Computed values

Crystal, Space group, System, Method, Remark, Result
cubic diamond (carbon), -, substitutional Cl impurity, DFT (r2SCAN), the spin is unsure, "local magnetic moment on the Cl atom in charge state 0, within its PAW sphere 0.15 μB; local magnetic moment on the Cl atom in charge state -1, within its PAW sphere 0.30 μB; local magnetic moment on the Cl atom in charge state -2, within its PAW sphere 0.18 μB"
zinc-blende GaP, F-43m, Cl on P's site, DFT (r2SCAN), -, "local magnetic moment on the Cl atom in charge state -1, within its PAW sphere 0.03 μB"
cubic BAs, F-43m, interstitial Cl, DFT (r2SCAN), the spin is unsure; a lower state may be missing; this charge state isn't settled, "local magnetic moment on the Cl atom in charge state 0, within its PAW sphere 0.05 μB"